First-principles data

[r²SCAN+rVV10] single-layer WS2 contacted by Ti2CCl2: unrelaxed work of adhesion = 0.298 J m-2, vertical distance between the monolayer and the surface = 3.234 Å, WF of the contact = 4.624 eV, sheet-induced vacuum level shift = 0.134 eV
[r²SCAN+rVV10 with HSE06 band edges] orthorhombic AgCd2GaS4 (100) on a monoclinic Ag2SiS3 (001) substrate: ΔEv (AgCd2GaS4 relative to Ag2SiS3) = 0.05 eV, ΔEc (AgCd2GaS4 relative to Ag2SiS3) = -0.23 eV
[a dielectric-dependent hybrid+SOC] β-(AlxGa1−x)2O3 (x = 0.125)/β-AlGaO3 interface, pseudomorphic on β-Ga2O3(−201): ΔEc (β-AlGaO3 relative to β-Al0.25Ga1.75O3) = 0.660 eV, theoretical bandgap of β-Al0.25Ga1.75O3 = 5.247 eV, theoretical bandgap of β-AlGaO3 = 6.054 eV
[r²SCAN+rVV10] Pnma Ru2Si(001) on Cmcm Ta3N5(001) (remark: this method failed a lab check: work of separation): interface separation energy = 2.31 J m-2
[r²SCAN with HSE06 band edges] ZrO2 with a NbSn metal gate (remark: a learned potential made the glass; doubtful): hole Schottky barrier = 3.651 eV
[r²SCAN+rVV10 with HSE06 band edges] cubic NbIr3 (100)/tetragonal Cu2CdSnS4 (001) (remark: this method failed a lab check: a barrier's change between two metals on one substrate): electron Schottky barrier = 0.56 eV, hole Schottky barrier = 0.51 eV
[r²SCAN+rVV10 with HSE06 band edges] bilayer with ZrSe2 on top of GaSe (remark: this method failed a lab check: barrier for holes): ΔEv (GaSe relative to ZrSe2) = -0.397 eV
[r²SCAN+rVV10 with HSE06 band edges] tetragonal HgCdTe2 (100) [zincblende (110)] on a monoclinic SrNb2O6 (010) substrate: ΔEv (HgCdTe2 relative to SrNb2O6) = 3.19 eV, ΔEc (HgCdTe2 relative to SrNb2O6) = -0.89 eV
[r²SCAN+rVV10] orthorhombic SrSn (010)/cubic Cu (111) interface: interface separation energy = 1.48 J m-2, minimum interfacial distance = 2.68 Å, interfacial contact potential = -3.00 eV
[r²SCAN+rVV10] F-43m BeSe(110) on Fddd RuAl2(111): interface separation energy = 0.60 J m-2, minimum interfacial distance = 2.30 Å, interface dipole Δ = 0.38 eV
[r²SCAN+rVV10] Au (111)/VSi2 (11−21): work of interfacial separation per unit area = 2.60 J m-2, adhesion work (no more than twice the surface energy of the metal) = 2.45 J m-2, equilibrium contact angle = 0 °, interface distance d_int = 2.03 Å
[DFT (r2SCAN)] NiSb on AlGaN2(0001): areal energy density of the interface = 1.56 J m-2
[r²SCAN+rVV10 with HSE06 band edges] single-layer PtSe2 contacted by Au (111) (remark: this method failed a lab check: a barrier's change between two contacts, against spectra): electron Schottky barrier = 0.78 eV, hole Schottky barrier = 0.961 eV
[r²SCAN+rVV10] cubic CeO2 (110)/orthorhombic LaGaO3 (001) interface: interface separation energy = 1.52 J m-2, minimum interfacial distance = 2.29 Å, interface dipole Δ = -1.54 eV
[r²SCAN+rVV10] Fm-3m ThGe(100) on Im-3m Fe(100): interface separation energy = 2.31 J m-2, minimum interfacial distance = 2.40 Å, interfacial contact potential = -0.01 eV
[r²SCAN+rVV10 with HSE06 band edges] Ir (001)/KBr (110): electron Schottky barrier = 2.19 eV
[HSE06+SOC] Al0.75Ga0.25As0.3125Sb0.6875/InAs on InP(001): ΔEc (InAs relative to Al0.75Ga0.25As0.3125Sb0.6875) = -1.140 eV, ΔEv (Al0.75Ga0.25As0.3125Sb0.6875 relative to InAs) = 0.167 eV, theoretical bandgap of Al0.75Ga0.25As0.3125Sb0.6875 = 1.292 eV, theoretical bandgap of InAs = 0.319 eV
[r²SCAN+rVV10] Pnnm CrB4(100) on F-43m NbRuSb(110): minimum interfacial distance = 2.14 Å, interface dipole Δ = 0.61 eV
[r²SCAN+rVV10] W (100) (Pm-3n)/tetragonal MgF2 (110) interface (remark: this method failed a lab check: work of separation): interface separation energy = 0.71 J m-2
[r²SCAN+rVV10] hexagonal TaB2 (10-11)/hexagonal Mg (0001) interface: interface separation energy = 1.96 J m-2, minimum interfacial distance = 2.33 Å, interfacial contact potential = 0.60 eV
[DFT (r2SCAN)] Al2O3 with a crystalline IrZn metal gate (remark: a learned potential made the glass): Φm of the separated electrode = 4.960 eV, unrelaxed W_sep = 1.241 J m-2
[HSE06 with r²SCAN's spin-orbit shift] bilayer with PtSe2 on top of HfS2: theoretical bandgap of HfS2 = 2.007 eV, theoretical bandgap of PtSe2 = 1.741 eV
[r²SCAN+rVV10 with HSE06 band edges] Pm-3m CuAu3(110) on Fd-3m La2Zr2O7(110) (remark: this method failed a lab check: a barrier's change between two metals on one substrate): electron Schottky barrier = 2.19 eV, hole Schottky barrier = 3.36 eV
[r²SCAN+rVV10] cubic Nb3Ge (100)/hexagonal BeO (10-10) interface: minimum interfacial distance = 2.17 Å, interface dipole Δ = 0.31 eV
[r²SCAN+rVV10] cubic Nb3Ge (110)/cubic La2Hf2O7 (110) interface (remark: this method failed a lab check: work of separation): interface separation energy = 1.38 J m-2
[r²SCAN with hybrid band edges] Si0.7Ta0.3O1.84N0.2/4H-SiC interface (remark: a learned potential made the glass): ΔEv (4H-SiC relative to Si0.7Ta0.3O1.84N0.2) = 1.717 eV
[r²SCAN with HSE06 band edges] Bi on H-terminated diamond(001) (remark: this method failed its lab check): electron Schottky barrier = 4.89 eV, hole Schottky barrier = 0.40 eV
[r²SCAN+rVV10 with HSE06 band edges] cubic TiN (100)/tetragonal BPO4 (100) (remark: this method failed a lab check: a barrier's change between two metals on one substrate): electron Schottky barrier = 3.54 eV, hole Schottky barrier = 6.10 eV
[r²SCAN+rVV10] orthorhombic Ti9Se2 (010)/orthorhombic Zr3N4 (100) interface (remark: this method failed a lab check: work of separation): interface separation energy = 2.32 J m-2
[r²SCAN+rVV10 with HSE06 band edges] P4/mmm FeNi(001) on P4mm BaTiO3(100) (remark: this method failed a lab check: a barrier's change between two metals on one substrate): electron Schottky barrier = 0.30 eV, hole Schottky barrier = 2.98 eV
[r²SCAN+rVV10 with HSE06 band edges] Pnnm RuP2(010) on R-3m Ba3P2O8(01-15): ΔEv (RuP2 relative to Ba3P2O8) = 3.58 eV, ΔEc (RuP2 relative to Ba3P2O8) = -2.43 eV
[r²SCAN+rVV10] tetragonal In (001)/triclinic HfZrO4 (001) [baddeleyite (001)] interface: minimum interfacial distance = 2.32 Å, interface dipole Δ = -0.21 eV